Task: estimate the r2SCAN-L result for TaW₆ (I4/mmm, No. 139).
Answer: D(E) averaged from about 0.2 eV below to about 0.2 eV above E_F 0.341 states/eV per atom

Task: estimate the TASK result for Au₈Sn (I4/mmm, No. 139).
Answer: D(E) averaged from about 0.2 eV below to about 0.2 eV above E_F 0.267 states/eV per atom

Task: estimate the N12 result for SrNiGe₂(0 0 1) surface (Cmcm, No. 63) (6.3-Å-thick slab).
Answer: D(E) averaged from about 0.2 eV below to about 0.2 eV above E_F 0.730 states/eV per atom

Q: What does HSE06 give for the (10-10) surface of Mg6PtGa2 (P-62m) (6.7 Å film) (remark: doubtful)?
A: The D(E) averaged from about 0.2 eV below to about 0.2 eV above E_F is 0.502 states/eV per atom.

Task: estimate the optB88-vdW result for a (001) film of Mg2Zr2Zn (about 10 Å thick (on the ordered crystal's own axes), with Cd for the outermost Mg).
Answer: D(E) averaged from about 0.2 eV below to about 0.2 eV above E_F 0.685 states/eV per atom

Q: What does r2SCAN-L give for La₂Rh₂Pd(1 0 0) surface (P4/mbm, No. 127) (11.0-Å-thick slab)?
A: The D(E) averaged from about 0.2 eV below to about 0.2 eV above E_F is 0.402 states/eV per atom.

Task: estimate the HSE06 result for the (0001) surface of Au2AgZn4 (R-3m) (6.9 Å film).
Answer: D(E) averaged from about 0.2 eV below to about 0.2 eV above E_F 0.305 states/eV per atom

Q: What does mBEEF give for HfAgZn (I4mm, No. 107)?
A: The D(E) averaged from about 0.2 eV below to about 0.2 eV above E_F is 0.752 states/eV per atom and the Fermi-surface average of v_F is 4.740 10⁵ m/s.

Q: What does mBEEF give for AgBrCl (Cm)?
A: The D(E) averaged from about 0.2 eV below to about 0.2 eV above E_F is 0.774 states/eV per atom and the Fermi-surface average of v_F is 2.982 10⁵ m/s.

Task: estimate the PBEsol result for LaSnSe(1 0 0) surface (I4/mmm, No. 139) (8.4-Å-thick slab).
Answer: D(E) averaged from about 0.2 eV below to about 0.2 eV above E_F 0.618 states/eV per atom

Q: What does TM give for a thin film exposing the (010) face of YPtAg (~14 Å thick, indexed on the ordered crystal's axes)?
A: The D(E) averaged from about 0.2 eV below to about 0.2 eV above E_F is 0.493 states/eV per atom.

Task: estimate the r2SCAN result for Ti₃Ta₂C₄(0 0 1) surface (C2/m, No. 12) (13.0-Å-thick slab).
Answer: D(E) averaged from about 0.2 eV below to about 0.2 eV above E_F 0.468 states/eV per atom